Calculated properties

formula & space group & case & method & remark & result \\
\hline
rock-salt NaCl & Fm-3m & +0.75% biaxial strain in the (001) plane & r2SCAN & - & strain energy per atom 0.152 meV per atom; average of the two in-plane principal stresses (tension taken as positive) 0.500 GPa \\
MgGeN2 & P3m1 & +0.8% biaxial strain in the (0001) plane & PET-MAD-S 1.6 (machine-learned potential) & - & strain energy per atom 1.574 meV per atom; average of the two in-plane principal stresses (tension taken as positive) 2.582 GPa \\
ordered Mg₀.₇₅Zn₀.₂₅O & Pm3̄m, No. 221 & (001)-plane biaxial strain: -3% & rigid-ion Morse (force field) & - & strain energy per atom 20.08 meV per atom; average of the two in-plane principal stresses (tension taken as positive) -12.32 GPa \\
hexagonal B₂Ti & - & uniaxially strained by +1.2% along [11̄00] & PET-MAD-S 1.6 (machine-learned potential) & - & strain energy per atom 1.878 meV per atom; σ (uniaxial, tension positive) 5.924 GPa \\
F₆NaP & Fm3̄m, No. 225 & (001)-plane biaxial strain: +4.5% & CHGNet 0.3.0 (machine-learned potential) & - & strain energy per atom 8.424 meV per atom; average of the two in-plane principal stresses (tension taken as positive) 1.754 GPa \\
CNNaO & R3m, No. 160 & biaxially strained by +2% in the (112̄0) plane, cell otherwise fixed & vdW-DF & - & strain energy per atom 3.173 meV per atom; average of the two in-plane principal stresses (tension taken as positive) 1.617 GPa \\
ordered Sc₀.₅In₀.₅N & R3m, No. 160 & (0001)-plane biaxial strain: -1.6% & MACE-MPA-0+D3(BJ) (machine-learned potential) & - & strain energy per atom 6.014 meV per atom; average of the two in-plane principal stresses (tension taken as positive) -4.067 GPa \\
HgO₂Sr & R3̄m, No. 166 & (0001)-plane biaxial strain: -1.5% & MACE-MPA-0 (machine-learned potential) & - & strain energy per atom 2.669 meV per atom; average of the two in-plane principal stresses (tension taken as positive) -1.368 GPa \\
B3 AlSb & - & uniaxially strained by -1.5% along [001] & PET-OMat-S (machine-learned potential) & - & strain energy per atom 0.992 meV per atom; σ (uniaxial, tension positive) -0.714 GPa \\
face-centered cubic Au & - & (110)-plane biaxial strain: -1.5% & r2SCAN & doubtful & strain energy per atom -1.377 meV per atom \\
rock-salt NaF & Fm-3m & +2% uniaxial strain along [111] & PBE+D3 & - & strain energy per atom 0.883 meV per atom; σ (uniaxial, tension positive) 1.181 GPa \\
alpha-Sn & Fd3̄m, No. 227 & (110)-plane biaxial strain: -0.8% & GFN1-xTB (tight binding) & - & strain energy per atom 1.331 meV per atom; average of the two in-plane principal stresses (tension taken as positive) -0.758 GPa \\
2H-Si₀.₅Ge₀.₅ & - & (0001)-plane biaxial strain: +3.6% & LDA & - & strain energy per atom 33.26 meV per atom; average of the two in-plane principal stresses (tension taken as positive) 6.651 GPa \\
wurtzite OZn & - & (0001)-plane biaxial strain: -1% & Tersoff (force field) & - & strain energy per atom 1.645 meV per atom; average of the two in-plane principal stresses (tension taken as positive) -2.257 GPa \\
diamond (C) & - & uniaxially strained by -0.8% along [001] & PET-OMAD-S (machine-learned potential) & - & strain energy per atom 0.964 meV per atom; σ (uniaxial, tension positive) -7.150 GPa \\
CuAu-ordered GaP₀.₅As₀.₅ & P4̄m2, No. 115 & biaxially strained by +2.25% in the (001) plane, cell otherwise fixed & r2SCAN & - & strain energy per atom 12.15 meV per atom; average of the two in-plane principal stresses (tension taken as positive) 3.816 GPa \\
w-AlN & - & (101̄0)-plane biaxial strain: +1% & MEAM (force field) & - & strain energy per atom 1.954 meV per atom; average of the two in-plane principal stresses (tension taken as positive) 2.972 GPa \\
AlB2N3 & I-4m2 & +1% biaxial strain in the (100) plane, other dimensions held & PET-OMat-S (machine-learned potential) & - & strain energy per atom 3.424 meV per atom; average of the two in-plane principal stresses (tension taken as positive) 7.380 GPa \\
Ba2N & R-3m & +3% biaxial strain in the (0001) plane, other dimensions held & optB88-vdW & doubtful & strain energy per atom 13.20 meV per atom \\
ordered Ga₀.₅Al₀.₅N & R3m, No. 160 & uniaxially strained by +1% along [11̄00] & PET-OMAD-S+D3(BJ) (machine-learned potential) & - & strain energy per atom 0.948 meV per atom; σ (uniaxial, tension positive) 2.845 GPa \\
hexagonal ILi & - & applied [112̄0]–[0001] shear of +3% & r2SCAN & - & strain energy per atom 0.696 meV per atom; stress in shear 0.202 GPa \\
MgZnO2 & P4/mmm & +2.4% biaxial strain in the (110) plane, other dimensions held & PET-MAD-S 1.6 (machine-learned potential) & - & strain energy per atom 12.18 meV per atom; average of the two in-plane principal stresses (tension taken as positive) 7.952 GPa \\
zincblende BeTe & - & (001)-plane biaxial strain: -0.8% & PET-MAD-S 1.6 (machine-learned potential) & - & strain energy per atom 0.793 meV per atom; average of the two in-plane principal stresses (tension taken as positive) -0.755 GPa \\
ZB AsGa & - & biaxially strained by -3% in the (001) plane, cell otherwise fixed & PBE & - & strain energy per atom 20.34 meV per atom; average of the two in-plane principal stresses (tension taken as positive) -4.885 GPa \\